DFT-PBEsol run on (001)-oriented CeRuSn surface [C2/m, no. 12], 14.4 Å thin film finished: surface energy = 1.32 J/m²